{"formula": "Si atom replacing Mo at the coincident-lattice interface between tetragonal MoSi2(110) and the (0001) face of Ru", "case": "one antisite atom per 1.24 nm², matched at 7:19 surface cells, rotated by 4.2°, Ru strained by 1.6% and 1.3%", "xc": "RPBE", "remark": "not checked against measurements; an idealized interface, with no sites tried inside the Ru; a lower structure may exist; a lower, rearranged form isn't counted", "impurity segregation energy at the most favourable site with respect to a substitutional lattice site in bulk MoSi2 (negative = exothermic) [eV]": -3.30}